Computed values

formula, symmetry, theory, result
VSrNO2, P4mm, PBEsol, shear modulus (VRH average) 24.76 GPa; VRH Young's modulus 68.55 GPa; highest Gamma-point phonon wavenumber of the calculated cell 991.6 cm^-1; ν (Hill average) 0.384
ordered In0.4Al0.6As0.8Sb0.2, R3m, PBEsol, shear modulus (VRH average) 31.18 GPa; VRH Young's modulus 79.87 GPa; C11 107.9 GPa; C12 39.36 GPa; C13 33.62 GPa
InCaO2I, C2/m, MACE-MPA-0 (machine-learned potential), shear modulus (VRH average) 20.09 GPa; VRH Young's modulus 53.36 GPa; ν (Hill average) 0.328; longitudinal wave speed cL in a polycrystal 4.010 km s⁻¹; transverse acoustic velocity vT in polycrystalline form 2.029 km s⁻¹; θD^el 244.1 K
ordered Mg0.25Hg0.75S0.25Te0.75, Amm2, PET-OMat-S (machine-learned potential), shear modulus (VRH average) 12.60 GPa; VRH Young's modulus 33.85 GPa; ν (Hill average) 0.343; longitudinal wave speed cL in a polycrystal 2.870 km s⁻¹; transverse acoustic velocity vT in polycrystalline form 1.401 km s⁻¹; θD^el 145.1 K
Ru2CaP2, I4/mmm, PET-OMAD-S (machine-learned potential), shear modulus (VRH average) 80.60 GPa; VRH Young's modulus 195.5 GPa; C11 285.3 GPa; C12 101.4 GPa; C13 62.98 GPa; C33 114.7 GPa
Zn3CdMg2S6, P3m1, MACE-MPA-0+D3(BJ) (machine-learned potential), shear modulus (VRH average) 20.09 GPa; VRH Young's modulus 54.69 GPa; C11 97.00 GPa; C12 54.57 GPa; C13 44.51 GPa; C33 111.1 GPa
CdTa3, Cmmm, PET-OMAD-S (machine-learned potential), shear modulus (VRH average) 45.28 GPa; VRH Young's modulus 123.4 GPa; ν (Hill average) 0.363; longitudinal wave speed cL in a polycrystal 3.740 km s⁻¹; transverse acoustic velocity vT in polycrystalline form 1.734 km s⁻¹; θD^el 221.6 K
PbCaBa2S4, P2/m, PET-OMat-S (machine-learned potential), shear modulus (VRH average) 26.55 GPa; VRH Young's modulus 66.78 GPa; ν (Hill average) 0.258; longitudinal wave speed cL in a polycrystal 4.201 km s⁻¹; transverse acoustic velocity vT in polycrystalline form 2.400 km s⁻¹; θD^el 257.6 K
Al2Pd4YLu, P-6m2, PET-OMat-S (machine-learned potential), shear modulus (VRH average) 39.85 GPa; VRH Young's modulus 106.1 GPa; C11 168.6 GPa; C12 95.24 GPa; C13 65.93 GPa; C33 158.4 GPa
GaInCaTe2S2, P1, PBEsol, shear modulus (VRH average) 12.84 GPa; VRH Young's modulus 32.24 GPa; ν (Hill average) 0.256; longitudinal wave speed cL in a polycrystal 2.943 km s⁻¹; transverse acoustic velocity vT in polycrystalline form 1.685 km s⁻¹
Ni2MoMgC, P4/mmm, PET-OMat-S (machine-learned potential), shear modulus (VRH average) 85.21 GPa; VRH Young's modulus 220.6 GPa; C11 286.5 GPa; C12 121.5 GPa; C13 82.24 GPa; C33 487.4 GPa
ordered In2Sb0.5As0.5Bi, I-4, MACE-MPA-0 (machine-learned potential), shear modulus (VRH average) 13.35 GPa; VRH Young's modulus 35.87 GPa; C11 49.11 GPa; C12 33.10 GPa; C13 32.99 GPa; C33 47.73 GPa
HgZn3TeS3, Cm, PBEsol, shear modulus (VRH average) 25.29 GPa; VRH Young's modulus 67.07 GPa; highest Gamma-point phonon wavenumber of the calculated cell 308.7 cm^-1; mixing energy relative to HgZn3S4 and HgZn3Te4 in the Cm structure 29.04 meV atom⁻¹; ν (Hill average) 0.326; longitudinal wave speed cL in a polycrystal 4.157 km s⁻¹
AlGa2P2As, Cm, PET-OMAD-S (machine-learned potential), shear modulus (VRH average) 41.38 GPa; VRH Young's modulus 104.7 GPa; ν (Hill average) 0.265; empirically estimated Vickers hardness 6.248 GPa; longitudinal wave speed cL in a polycrystal 5.697 km s⁻¹; transverse acoustic velocity vT in polycrystalline form 3.220 km s⁻¹
Ti3Mo2Co, P4/mmm, PET-OMat-S (machine-learned potential), shear modulus (VRH average) 31.21 GPa; VRH Young's modulus 88.14 GPa; C11 221.7 GPa; C12 153.7 GPa; C13 128.4 GPa; C33 239.9 GPa
TiTa2W3, P4/mmm, EAM (force field), shear modulus (VRH average) 101.0 GPa; VRH Young's modulus 263.8 GPa; C11 332.1 GPa; C12 177.4 GPa; C13 174.8 GPa; C33 325.3 GPa